Simulation summary

At the r2SCAN+rVV10 level, Ag<sub>3</sub>Cl<sub>7</sub>Pb<sub>2</sub>(10-1) surface (Cm) shows an E<sub>surf</sub> of 0.35 J m-2.

At the r2SCAN+rVV10 level, Mg2GeS4 (Pnma) shows a modulus of rigidity (G) of 33 GPa and an E of 83 GPa.

At the r2SCAN+rVV10 level, Rb2P3 (Fmmm) shows a formation energy of -0.56 eV/atom.

According to r2SCAN, from the Fermi surface, SSbSc<sub>2</sub> (Pnma) has a ⟨ω<sub>p</sub>⟩ of 2.25 eV.

At the r2SCAN+rVV10 level, Li<sub>2</sub>S<sub>4</sub>SnZn (Pc) shows a modulus of rigidity (G) of 20 GPa and an E of 52 GPa.

At the r2SCAN+DMFT at 600 K with no U on the anions level, MgNi<sub>4</sub>O<sub>8</sub> (R-3m) (double counting: following, bands: r2scan, kelvin: 600, wavelength: 633) shows a 633 nm optical reflectivity within DMFT of 38 %, an α<sub>DMFT</sub>(λ = 633 nm) of 17.1 per μm, an optical absorption edge of the insulator at α = 5 μm⁻¹ from dynamical mean-field theory of 1.6 eV and a DMFT solar absorptance of a 200 nm film of 65 %.

At the Boltzmann equation in r2SCAN, with Al's mass set to 69.7 level, Ag<sub>2</sub>AlGaS<sub>4</sub> (I-4) (temperature: 300, mass of: Al, mass: 69.7) shows a κ<sub>l</sub>,avg (300 K, BTE, r2SCAN, mass of one element modified) of 1.01 W/m-K, a phonon thermal conductivity κ<sub>ph</sub> in the highest-κ direction at room temperature, from the Boltzmann equation with r2SCAN and a modified mass for one element of 1.06 W/m-K, a minimum over directions of the lattice thermal conductivity κ<sub>l</sub> at room temperature from r2SCAN Boltzmann transport with mass substitution on one element of 0.93 W/m-K, a κ<sub>lat</sub> anisotropy ratio (max/min) at room temperature from the r2SCAN phonon BTE with mass substitution on a single element of 1.13, an orientationally averaged lattice thermal conductivity κ<sub>l</sub> at room temperature with monoisotopic elements and mass substitution on one species (Peierls–Boltzmann equation, r2SCAN) of 1.02 W/m-K and a mean relative phonon linewidth at room temperature (BTE, r2SCAN, one element's mass changed) of 3.66 %.

According to Boltzmann equation in the hybrid HSE06, Hg<sub>2</sub>Se<sub>4</sub>Si (I-42m) (temperature: 300) has a mean phonon thermal conductivity at room temperature from Boltzmann transport with the HSE06 hybrid functional of 1.01 W/m-K, a κ<sub>L</sub> along the lowest-κ direction at room temperature (HSE06, BTE) of 0.98 W/m-K, a κ<sub>L</sub> anisotropy (max/min) at room temperature from the HSE06 phonon BTE of 1.11, an avg. phonon linewidth/frequency (300 K, BTE, HSE06) of 4.84 % and an off-diagonal share of the lattice thermal conductivity at room temperature in an HSE06 BTE calculation of 7.62 %.

According to r2SCAN+rVV10, CaLa<sub>2</sub>Sb<sub>2</sub>(114) surface (I4/mmm) has an E<sub>surf</sub> of 0.74 J m-2.

At the r²SCAN level, In<sub>3</sub>Sc<sub>7</sub> (Cmmm) shows a net magnetization of 0.00 μ_B/atom.

At the r²SCAN level, BeHg<sub>4</sub>S<sub>5</sub>(100) surface (I-4) shows an ionisation energy of 5.79 eV.

At the r²SCAN level, CCrV (P2<sub>1</sub>2<sub>1</sub>2) shows a formation energy of -0.28 eV/atom.

According to G0W0 from r2SCAN, with spin-orbit coupling where it matters, at 300 K, As2Te2Se (R-3m) has a DOS mass of electrons m<sub>de</sub> from G0W0 quasiparticle bands of 0.14 mₑ.

According to r2SCAN's bands fitted to HSE06's (with spin-orbit coupling), Bi<sub>2</sub>O<sub>2</sub>Sr<sub>5</sub> (P4/mmm) has an electronic band gap used (HSE06 hybrid functional, spin-orbit effects included) of 0.63 eV.

At the r²SCAN level, TiTc (Pm-3m) shows a mass density of 8.20 g cm⁻³, an energy above the convex hull of competing phases of -48 meV/atom, an E<sub>coh</sub> per atom of 6.00 eV/atom and a total DOS at the Fermi energy of 0.79 per eV per atom.

At the r²SCAN level, Ba<sub>3</sub>GaO<sub>5</sub> (I4/mcm) shows a formation energy of -2.52 eV/atom.